{"compound": "zinc-blende indium phosphide", "space_group": "F-43m, No. 216", "system": "Sc_In center, 1 out of 16", "method": "MS1", "substitution energy E_sub [eV]": -1.6}
{"compound": "Mg6RhIn2 intermetallic", "space_group": "P31m, No. 157", "system": "Ga_In center, 1 out of 12", "method": "r2SCAN", "substitution energy E_sub [eV]": 0.0}
{"compound": "Ir3Zn7 intermetallic", "space_group": "P-1, No. 2", "system": "Hg_Zn center (site 4 of 4), 1 out of 21", "method": "PET-OMat-S (machine-learned potential)", "substitution energy E_sub [eV]": 1.1}
{"compound": "In6N3PAs2", "space_group": "Cm, No. 8", "system": "O_N center (site 2 of 3), 1 out of 9", "method": "r2SCAN+D3(BJ)-ATM", "remark": "doubtful: it includes the strain energy of another functional's geometry", "substitution energy E_sub [eV]": -2.5}
{"compound": "ordered CdS0.25Te0.75", "space_group": "Pmm2, No. 25", "system": "Ga_Cd center (next to 4 Te), 1 out of 16", "method": "PBEsol", "remark": "doubtful", "substitution energy E_sub [eV]": 0.7}
{"compound": "tantalum aluminum boride (TaAlB)", "space_group": "C2/c, No. 15", "system": "Ga_B center, 1 out of 10", "method": "r2SCAN", "substitution energy E_sub [eV]": 2.8}
{"compound": "hafnium telluride (Hf3Te)", "space_group": "P1, No. 1", "system": "Se_Te center, 1 out of 8", "method": "GAM", "remark": "doubtful: it includes the strain energy of another functional's geometry", "substitution energy E_sub [eV]": -0.5}
{"compound": "LaScGa6 intermetallic", "space_group": "P4/mmm, No. 123", "system": "Hg_Ga center (next to 8 Ga and 4 La), 1 out of 24", "method": "r2SCAN", "substitution energy E_sub [eV]": 0.3}
{"compound": "Sc3RhPt3", "space_group": "R-3", "system": "Fe substituting for Rh (14-fold site), 1 in 4", "method": "PBEsol", "substitution energy E_sub [eV]": 1.3}
{"compound": "CaFePN", "space_group": "P4/nmm", "system": "Na substituting for Ca, 1 in 8", "method": "HSE06", "substitution energy E_sub [eV]": 2.2}
{"compound": "Cs2MgSnTe4", "space_group": "I-42m", "system": "Ba substituting for Cs, 1 in 8", "method": "LDA", "remark": "doubtful: it includes the strain energy of another functional's geometry", "substitution energy E_sub [eV]": -0.9}
{"compound": "zirconium nickel germanide (ZrNi2Ge3)", "space_group": "I4/mmm, No. 139", "system": "Bi_Ge center (5-fold site), 1 out of 12", "method": "PBEsol", "substitution energy E_sub [eV]": 2.0}
{"compound": "Ag2Cu3Al8 intermetallic", "space_group": "Cmmm, No. 65", "system": "Pt_Ag center, 1 out of 4", "method": "r2SCAN+D3(BJ)-ATM", "substitution energy E_sub [eV]": -3.1}
{"compound": "L12 Pt3Sn", "space_group": "Pm-3m, No. 221", "system": "Ga_Sn center, 1 out of 8", "method": "MACE-MPA-0 (machine-learned potential)", "substitution energy E_sub [eV]": -0.2}
{"compound": "hafnium cobalt germanide (Hf3Co4Ge4)", "space_group": "C2/m, No. 12", "system": "W_Hf center (6-fold site), 1 out of 9", "method": "optB88-vdW", "remark": "doubtful: it includes the strain energy of another functional's geometry", "substitution energy E_sub [eV]": 2.8}
{"compound": "Hf2NbCN2", "space_group": "I4mm, No. 107", "system": "Ti_Hf center (next to 4 C and 2 N), 1 out of 10", "method": "PET-OMat-S (machine-learned potential)", "substitution energy E_sub [eV]": 0.1}